Calculated properties

Within DFT-PBEsol, In4SiO8 (C2/m) is found to have a shear modulus (Hill average) of 42.15 GPa, a Young's modulus (Hill average) of 105.8 GPa, a Poisson's ratio (Hill average) of 0.255, a longitudinal speed of sound in a polycrystal of 4.600 km/s and a transverse speed of sound in a polycrystal of 2.637 km/s.
CuBSSe (I2_12_12_1) was studied in PET-OMat-S (machine-learned potential), where its shear modulus (Hill average) equals 54.73 GPa, its Young's modulus (Hill average) equals 138.6 GPa, its Poisson's ratio (Hill average) equals 0.266, its longitudinal speed of sound in a polycrystal equals 5.903 km/s, its transverse speed of sound in a polycrystal equals 3.332 km/s and its elastic Debye temperature equals 441.5 K.
Sc2NiAg (Fm-3m) was studied in PET-OMat-S (machine-learned potential), where its shear modulus (Hill average) equals 26.87 GPa, its Young's modulus (Hill average) equals 73.45 GPa, its elastic constant C11 equals 115.6 GPa, its elastic constant C12 equals 80.19 GPa, its elastic constant C44 equals 35.54 GPa and its Poisson's ratio (Hill average) equals 0.367.
Within SevenNet-0 (machine-learned potential), Sc2CuO4 (P4/ncc) (remark: not the ground state) is found to have a shear modulus (Hill average) of 65.90 GPa, a Young's modulus (Hill average) of 170.4 GPa, an elastic constant C11 of 200.0 GPa, an elastic constant C12 of 110.4 GPa, an elastic constant C13 of 85.52 GPa and an elastic constant C33 of 277.7 GPa.
Within MACE-MPA-0 (machine-learned potential), VTiSi (I4/mmm) is found to have a shear modulus (Hill average) of 67.44 GPa, a Young's modulus (Hill average) of 174.0 GPa, an elastic constant C11 of 166.9 GPa, an elastic constant C12 of 130.4 GPa, an elastic constant C13 of 88.88 GPa and an elastic constant C33 of 309.4 GPa.
AuGeAs (R3m) was studied in DFT-PBEsol, where its shear modulus (Hill average) equals 27.21 GPa, its Young's modulus (Hill average) equals 71.31 GPa, its elastic constant C11 equals 86.38 GPa, its elastic constant C12 equals 21.57 GPa and its elastic constant C13 equals 35.94 GPa.
Within PET-OMat-S (machine-learned potential), InGa3N3As (P3m1) is found to have a shear modulus (Hill average) of 52.57 GPa, a Young's modulus (Hill average) of 135.6 GPa, an elastic constant C11 of 169.4 GPa, an elastic constant C12 of 72.58 GPa, an elastic constant C13 of 66.73 GPa and an elastic constant C33 of 218.0 GPa.
Li2TlAlSe2S2 (C2) was studied in DFT-PBEsol, where its shear modulus (Hill average) equals 16.41 GPa, its Young's modulus (Hill average) equals 43.32 GPa, its Poisson's ratio (Hill average) equals 0.320, its longitudinal speed of sound in a polycrystal equals 3.813 km/s and its transverse speed of sound in a polycrystal equals 1.962 km/s.
Within PET-MAD-S 1.6 (machine-learned potential), KTlZn2F6 (Fm-3m) is found to have a shear modulus (Hill average) of 35.12 GPa, a Young's modulus (Hill average) of 92.10 GPa, a highest zone-centre vibration of the computed cell of 506.3 cm⁻¹, an energy of mixing from KZnF3 and TlZnF3 in the Pm-3m structure of 2.034 meV/atom, a Poisson's ratio (Hill average) of 0.311 and a longitudinal speed of sound in a polycrystal of 4.634 km/s.
Within SevenNet-0 (machine-learned potential), Nb4CuAl (I422) is found to have a shear modulus (Hill average) of 24.91 GPa, a Young's modulus (Hill average) of 71.23 GPa, an elastic constant C11 of 200.7 GPa, an elastic constant C12 of 161.6 GPa, an elastic constant C13 of 150.7 GPa and an elastic constant C33 of 197.2 GPa.
BaMg3O4 (Pm-3m) was studied in vdW-DF2, where its shear modulus (Hill average) equals 63.72 GPa, its Young's modulus (Hill average) equals 157.1 GPa, its highest zone-centre vibration of the computed cell equals 546.5 cm⁻¹, its Poisson's ratio (Hill average) equals 0.233, its longitudinal speed of sound in a polycrystal equals 6.882 km/s and its transverse speed of sound in a polycrystal equals 4.063 km/s.
PtAl4 (I4/mmm) was studied in PET-OMAD-S (machine-learned potential), where its shear modulus (Hill average) equals 41.30 GPa, its Young's modulus (Hill average) equals 109.0 GPa, its elastic constant C11 equals 144.2 GPa, its elastic constant C12 equals 79.51 GPa, its elastic constant C13 equals 70.88 GPa and its elastic constant C33 equals 179.0 GPa.
Y3Ru2Cd (P4/mmm) was studied in PET-OMat-S (machine-learned potential), where its shear modulus (Hill average) equals 30.09 GPa, its Young's modulus (Hill average) equals 79.47 GPa, its elastic constant C11 equals 153.8 GPa, its elastic constant C12 equals 55.18 GPa, its elastic constant C13 equals 44.68 GPa and its elastic constant C33 equals 92.05 GPa.
Within DFT-PBEsol, ZnAl2HfN4 (I-42m) is found to have a shear modulus (Hill average) of 72.75 GPa, a Young's modulus (Hill average) of 192.1 GPa, an elastic constant C11 of 225.9 GPa, an elastic constant C12 of 147.7 GPa and an elastic constant C13 of 148.8 GPa.
Within MACE-MPA-0 (machine-learned potential), Rb2Cu2TeSe (Amm2) is found to have a shear modulus (Hill average) of 6.03 GPa, a Young's modulus (Hill average) of 15.78 GPa, a Poisson's ratio (Hill average) of 0.307, a longitudinal speed of sound in a polycrystal of 2.377 km/s, a transverse speed of sound in a polycrystal of 1.254 km/s and an elastic Debye temperature of 126.0 K.
Within EAM (force field), ZrAu3 (P6_3/mmc) is found to have a shear modulus (Hill average) of 18.57 GPa, a Young's modulus (Hill average) of 53.32 GPa, an elastic constant C11 of 161.2 GPa, an elastic constant C12 of 133.5 GPa, an elastic constant C13 of 112.8 GPa and an elastic constant C33 of 198.2 GPa.